Simulation summary

crystal & symmetry & system & functional & remark & result \\
\hline
amorphous oxide of In and Zn in the atomic ratio 5:1 & - & In atom (bonded to 6 O; 2.89 Å from the defect) at interstitial H (charge +1; as a hydroxyl; nearest metals In at 2.6 Å, In at 2.8 Å, In at 2.9 Å, In at 2.9 Å and In at 3.1 Å) & r²SCAN & not checked against measurements; a learned potential made the glass; without the cell's charged background, about 0.2 eV higher per unit of positive charge; with the core hole its sign may differ & In 1s XPS binding energy shift (initial-state approximation) referenced to the mean of all In sites in the defect-free film 0.08 eV; initial-state indium 1s core-electron binding energy minus that of the same atom without the defect 0.36 eV \\
pristine (110) face of RuAl & - & ordered monolayer of the thiol C2H6S (R-SH → RS* + ½ H2, R = ethyl), molecular coverage 3.19 nm⁻², 2 per periodic cell & r2SCAN+rVV10 on rev-vdW-DF2 geometries & not checked against measurements; r2SCAN+rVV10's magnetism here may be an artefact & energy of reaction per attached molecule starting from the unfunctionalised substrate and the gas (negative if downhill) -2.26 eV; work function of the surface without the monolayer 4.82 eV \\
MoCl5 adsorbed on Mo(110) precovered with 14.3 Al per nm² & - & 1.12 nm² cell & RPBE//rev-vdW-DF2 & the same calculation in rev-vdW-DF2 missed its lab check on clean surfaces; it may split as it lands & adsorption energy ΔE_ads (exothermic negative) -2.58 eV \\
HfO₂/SiO₂ on Si₀.₇₅Ge₀.₂₅(001) pseudomorphically strained to Si & - & Si atom (bonded to 1 H at 1.49 Å, 1 O at 1.68 Å, 1 Si at 2.34 Å and 1 Ge at 2.42 Å; bonded to the added H; 0.3 Å into the Si0.75Ge0.25 from the Si0.75Ge0.25/SiO2 interface at the channel's upper face) at an O vacancy with added H and OH (charge 0; 0.2 Å into the amorphous SiO2 from the Si0.75Ge0.25/SiO2 interface at the channel's upper face) in a stack & PBEsol ΔSCF on HSE06 geometries & atoms' shifts narrowly missed their lab check; one small model of the interface; the alloy is an ordered stand-in; the frozen core made Si's shifts 12% too large in test molecules & Si 2p core-level shift (CLS) referenced to the same atom in the defect-free cell -0.68 eV; Si 2p core-level shift in the initial-state approximation, with respect to the same atom in the absence of the defect -0.48 eV; screening part of the defect-induced Si 2p core-level shift (same atom, with vs. without the defect) -0.20 eV \\
ZrO₂ (polar orthorhombic, No. 29) doped with Sc on 3.12% of cation sites and H on 1.56% of anion sites & - & σ = 0, Zr₃₁ScO₆₃H SQS (one configuration), monodomain, direction 1 = longest axis, direction 3 = +P defined from the fluorite structure & LDA & not checked against measurements & elastic stiffness C11 399 GPa; elastic stiffness C22 388 GPa; elastic stiffness C33 373 GPa; elastic stiffness C23 132 GPa; elastic stiffness C13 128 GPa; elastic stiffness C12 164 GPa \\
N_O point defect close to the interface of amorphous Al₂O₃ on amorphous InGaZnO₄ & - & 0.2 Å into the a-InGaZnO₄ from interface 1 & r²SCAN & one site in one model; shallow levels aren't counted; includes a wider rearrangement of the stack; its depth differs with its charge & q(EF = E_VBM), a-InGaZnO₄ 5 e \\
surface reaction in which adsorbed Al(hfac) on Rh(100) splits into Al* and hfac* & - & hfac: hexafluoroacetylacetonate & RPBE//rev-vdW-DF2 & this method puts whole depositions too far uphill & reaction energy with each species adsorbed separately 0.34 eV \\
rock salt MgO & - & complex formed by a nitrogen-for-oxygen substitution and a sodium-for-magnesium substitution (N_O–Na_Mg), charge 0, spin 1, about C2v symmetry, nucleus: O with 6 Mg at 2.09 to 2.11 Å, 3.01 Å from the atom with the most spin, mean of 2 alike & DD-PBE0 on HSE06 geometries & - & isotropic hyperfine interaction with the oxygen-17 nucleus 1.32 MHz; uniaxial hyperfine constant b of the oxygen-17 nucleus (A∥ = a + 2b) -0.14 MHz; ¹⁷O quadrupole coupling constant -0.30 MHz; site spin magnetisation (Voronoi-cell integration) -0.003 electrons \\
amorphous oxide of In and Ga in the atomic ratio 1:2 & - & O atom (bonded to 1 In and 3 Ga; 3.90 Å from the defect) at an O vacancy (charge 0; the missing O was bonded to 3 In and 1 Ga; nearest metals In at 1.7 Å, Ga at 2.1 Å, In at 2.3 Å, In at 2.4 Å and Ga at 3.0 Å) & HSE06 on r2SCAN geometries & such values missed their lab check; a learned potential made the glass & oxygen-17 quadrupolar coupling C_Q 3.44 MHz \\
trigonal Ta₂C & #164 & palladium-for-carbon substitution (Pd_C) & optB86b-vdW on r2SCAN geometries & not checked against measurements & defect formation energy of dissolved Pd, carbon chemical potential from diamond, Pd from its bulk 6.76 eV \\
4H-SiC & #186 & complex formed by an oxygen-for-carbon substitution and a titanium-for-silicon substitution (O_C–Ti_Si), 4H polytype, charge -1, spin 1/2, on the hexagonal site of C and the quasi-cubic site of Si, about Cs symmetry, nucleus: Si with 4 C at 1.84 to 1.91 Å, 3.34 Å from the atom with the most spin, mean of 2 alike & DD-PBE0 on HSE06 geometries & - & site spin magnetisation (Voronoi-cell integration) 0.007 electrons \\
Cu substituting for Nb in amorphous NbN & - & average over sites & PBEsol on r2SCAN geometries & not checked against measurements; a learned potential made the glass; some hops differ from the host atom's; only 1 site gave a value; sites were chosen for an easy hop of the host's atom & binding energy of the solute–V_Nb pair at neighbouring sites (positive = bound) -0.16 eV \\
rutile GeO2 & P42/mnm & Mn on Ge's site, charge -1, spin 2, about D2h symmetry, nucleus: Ge with 6 O at 1.81 to 1.92 Å, 3.45 Å from the atom with the most spin, mean of 4 alike & HSE & the isotropic part lacks core polarization & germanium-73 hyperfine tensor eigenvalue closest to zero -1.74 MHz; ⁷³Ge principal hyperfine coupling constant of intermediate magnitude -1.79 MHz; largest-magnitude principal value of the ⁷³Ge hyperfine tensor -2.08 MHz \\
adsorbed N(CH₃)₂ on RhAl(110) (mixed Al/Rh termination, P precoverage 5.9 nm⁻²) & - & slab area 1.01 × 10⁻¹⁴ cm² per cell & rev-vdW-DF2 & the surface itself rearranges & nearest-neighbour N_ads–P_surf distance 1.88 angstrom; nearest-neighbour N_ads–Al_surf distance 2.05 angstrom; r(C–H) within the adsorbate 1.10 angstrom; r(C–N) within the adsorbate 1.48 angstrom \\
β-Si₃N₄ & #176 & complex formed by an oxygen-for-nitrogen substitution and a nitrogen vacancy defect (O_N–Vac_N), first N site 3-coordinate by Si, mean 1.73 Å, second N site 3-coordinate by Si, mean 1.74 Å, spin-only moments 0 μB (charge +2) and 1 μB (charge +1), charge +1 in a higher-lying local minimum & HSE & one charge is never the lowest (negative U); the pair isn't bound at some charges & ε(+2/+1) − Ev 3.10 eV; Ec − ε(+2/+1) 2.67 eV \\
cubic GaAs & #216 & Ni_Ga at the Ga core of the vacancy-type Frank partial dislocation, b = 1/3⟨111⟩, line direction ⟨110⟩, stacking fault on (111), lowest-energy core structure found, one defect per 16.0 Å of dislocation line & r²SCAN & - & shortest interatomic distance to Ni at the core in charge state 0 2.32 angstrom; Löwdin Q(Ni), core site, charge state 0 0.67 e; Hirshfeld-projected atomic moment of nickel at the dislocation core for defect charge 0 0.68 μB; distance of the lowest-energy site from the dislocation core centre, charge state 0 0.3 angstrom; excess Voronoi volume of its most stable site in the clean dislocation core, for charge state 0 9.4 % \\